| Crystal | Space group | System | Theory | Remark | Result |
|---|---|---|---|---|---|
| Au4 In1 Mg1 Sc2 | - | (11-20)-oriented film, slab thickness ca. 12 Å, Miller indices {110} in the underlying cubic lattice, Ga substitution at the outermost In positions | optB88-vdW | - | work function Φ 4.27 eV |
| Ag2 Se4 W1 | - | Ta_W in a sheet, on 1 of 4 sublattice sites | BEEF-vdW | doubtful | total magnetization of the cell 0.500 μB; highest spin magnetic moment among all atomic sites 0.052 μB |
| CrPtPd6 | P4/mmm | neutral Pd vacancy (site 1 of 2), 32-atom cell, from the pure elements | PBEsol | - | formation enthalpy 1.59 eV |
| S1 Se2 | P2_1, No. 4 | As_Se (site 2 of 2), on 1 of 24 sublattice sites | evGW0@r²SCAN | - | calculated electronic gap between occupied and empty levels 1.325 eV |
| Ga7 Te10 | R32, No. 155 | Al_Ga (site 1 of 3), on 1 of 14 sublattice sites | PBEsol | - | calculated largest gap near E_F 0.830 eV; calculated electronic gap between occupied and empty levels 0.830 eV |
| Li2Ta2Se3S | P3m1 | As substituting for Se (site 3 of 3), 1 in 12 | r²SCAN+D3(BJ) | - | substitution energy E_sub 1.19 eV |
| GaSF | P3m1 | sheet, 4 layers | rVV10 | - | energy of cleavage 1.10 J m-2 |
| (100)-oriented Cu2 Lu1 Si2 surface | I4/mmm, No. 139 | 3.9 Å thick | r²SCAN+SOC | - | work function Φ 4.16 eV |
| Co8 Ta1 | I4/mmm, No. 139 | - | PET-OMat-S (machine-learned potential) | - | atomic volume 11.5 Å3/atom |
| Li3 N1 O8 Ta3 | P-1, No. 2 | small pair separation | PET-OMat-S (machine-learned potential) | - | binding energy E_b of the defect pair (negative for attraction) -1.174 eV |
| Ba2 Br6 Sr1 | P31m, No. 157 | neutral Sr_i, 27-atom supercell, elemental reference states | vdW-DF-cx | doubtful | formation enthalpy 2.29 eV |
| Te6 Ti1 Zr2 | C2/m, No. 12 | two-dimensional structure, thickness of 2 layers | r²SCAN+D3(BJ) | - | energy of cleavage 0.41 J m-2 |